Simulation summary

cadmium arsenide CdAs2 (I4_122); HSE; computed direct gap Eg^dir: 1.50 eV
F2O2TlV (Cmcm); r2SCAN+rVV10; computed direct gap Eg^dir: 3.61 eV